Q: What does PBEsol ΔSCF on HSE06 geometries give for a Si atom (bonded to 1 O at 1.62 Å and 3 Si at 2.33 to 2.34 Å; bonded to the added O; 9.0 Å into the Si from the interface) at interstitial O (charge 0; 7.9 Å into the Si from the interface) in a stack of (110)Si/SiO<sub>2</sub> structure (remark: atoms' shifts narrowly missed their lab check; one small model of the interface; the frozen core made Si's shifts 12% too large in test molecules)?
A: The core-level Si 2p binding-energy shift (relative to the mean line inside the Si without the defect) is 0.53 eV, the initial-state part of the Si 2p shift (relative to the mean line inside the Si without the defect) is 0.24 eV and the final-state (screening) part of the Si 2p shift (relative to the mean line inside the Si without the defect) is 0.29 eV.

Q: What does HSE06 ΔSCF on r2SCAN geometries give for Ni<sub>i</sub> in 4H-carborundum in P6<sub>3</sub>mc (4H polytype, charge 0, atom: Si with 4 C at 1.86 to 1.97 Å and 1 Ni at 2.26 Å, 2.3 Å from the defect) (remark: such values missed their lab check; the frozen core may make Si's shifts 10 to 20% too large)?
A: The core-level Si 2p binding-energy shift (relative to the same site in the perfect crystal) is 0.12 eV and the core-level Si 2p binding-energy shift (relative to the mean over Si's sites in the perfect crystal) is 0.10 eV.

Q: What does PBEsol ΔSCF on HSE06 geometries give for a Si atom (bonded to 1 H at 1.48 Å and 3 C at 1.88 Å; bonded to the added H; 0.8 Å into the 4H-SiC from the interface at the Si face (0001) of 4H-SiC) at an O vacancy with added 2 H (charge +2; 1.3 Å into the amorphous SiO2 from the interface at the Si face (0001) of 4H-SiC) in a stack of 4H-SiC substrate with its polar faces covered by nitrided SiO<sub>2</sub> (remark: atoms' shifts narrowly missed their lab check; one small model of the interface; the frozen core made Si's shifts 12% too large in test molecules)?
A: The core-level Si 2p binding-energy shift (relative to the mean line inside the 4H-SiC without the defect) is 0.65 eV, the initial-state part of the Si 2p shift (relative to the mean line inside the 4H-SiC without the defect) is 0.43 eV and the final-state (screening) part of the Si 2p shift (relative to the mean line inside the 4H-SiC without the defect) is 0.22 eV.